First-principles data

At the r2SCAN shifted to the HSE06 gap level, YVCo2Sb2 (space group Pmn21) shows a calculated onset above band gap of 0.15 eV, an onset of direct absorption at 10 per μm of 1.70 eV, a direct absorption at 589 nm of 60 per μm and an efficiency of an ideal solar cell 0.5 μm thick by direct absorption of 28.9 %.
According to r2SCAN+rVV10 shifted to the HSE06 gap, Al2Ag2Te3Se (space group C2) has a calculated onset above band gap of 0.20 eV, an onset of direct absorption at 10 per μm of 3.14 eV, a direct absorption at 589 nm of 0.34 per μm and an efficiency of an ideal solar cell 0.5 μm thick by direct absorption of 16.8 %.
At the r2SCAN+U shifted to the HSE06 gap level, GaMn2CeO6 (space group R3) shows a calculated onset above band gap of 0.01 eV, an onset of direct absorption at 10 per μm of 0.99 eV, a direct absorption at 589 nm of 19 per μm and an efficiency of an ideal solar cell 0.5 μm thick by direct absorption of 31.1 %.
At the r2SCAN shifted to the HSE06 gap with spin–orbit coupling level, Zr2Ir2BiAs (space group Pm) shows a calculated onset above band gap of 0.00 eV, an onset of direct absorption at 10 per μm of 2.05 eV, a direct absorption at 589 nm of 11 per μm and an efficiency of an ideal solar cell 0.5 μm thick by direct absorption of 21.0 %.
According to r2SCAN+rVV10 shifted to the HSE06 gap, GdPoAt (space group Pmmn) has a calculated onset above band gap of 0.43 eV, an onset of direct absorption at 10 per μm of 2.43 eV, a direct absorption at 589 nm of 1.7 per μm and an efficiency of an ideal solar cell 0.5 μm thick by direct absorption of 16.9 %.
At the r2SCAN+U shifted to the HSE06 gap level, Co2O3F (space group Cmce) shows a calculated onset above band gap of 0.59 eV, an onset of direct absorption at 10 per μm of 1.57 eV, a direct absorption at 589 nm of 21 per μm and an efficiency of an ideal solar cell 0.5 μm thick by direct absorption of 16.5 %.
According to r2SCAN+rVV10 shifted to the HSE06 gap, Ba2TeS4 (space group P2_1/m) has a calculated onset above band gap of 0.14 eV, an onset of direct absorption at 10 per μm of 2.60 eV, a direct absorption at 589 nm of 0.00 per μm and an efficiency of an ideal solar cell 0.5 μm thick by direct absorption of 14.9 %.
According to r2SCAN shifted to the HSE06 gap, KNi2Se3 (space group R-3m) has a calculated onset above band gap of 0.05 eV, an onset of direct absorption at 10 per μm of 1.48 eV, a direct absorption at 589 nm of 36 per μm and an efficiency of an ideal solar cell 0.5 μm thick by direct absorption of 30.0 %.
According to r2SCAN+rVV10 shifted to the HSE06 gap, Sr4CaTe5 (space group I4/mmm) has a calculated onset above band gap of 0.79 eV, an onset of direct absorption at 10 per μm of 3.34 eV, a direct absorption at 589 nm of 0.00 per μm and an efficiency of an ideal solar cell 0.5 μm thick by direct absorption of 2.3 %.
At the r2SCAN+rVV10 shifted to the HSE06 gap level, LiPbSeI (space group R3m) shows a calculated onset above band gap of 0.37 eV, an onset of direct absorption at 10 per μm of 3.14 eV, a direct absorption at 589 nm of 0.00 per μm and an efficiency of an ideal solar cell 0.5 μm thick by direct absorption of 9.9 %.
At the r2SCAN shifted to the HSE06 gap level, Cr4Ga6Se15 (space group Cm) shows a calculated onset above band gap of 0.09 eV, an onset of direct absorption at 10 per μm of 1.45 eV, a direct absorption at 589 nm of 7.4 per μm and an efficiency of an ideal solar cell 0.5 μm thick by direct absorption of 20.9 %.
At the r2SCAN+rVV10 shifted to the HSE06 gap level, Tl2BiPuSe4 (space group P2/m) shows a calculated onset above band gap of 0.42 eV, an onset of direct absorption at 10 per μm of 2.18 eV, a direct absorption at 589 nm of 6.9 per μm and an efficiency of an ideal solar cell 0.5 μm thick by direct absorption of 22.7 %.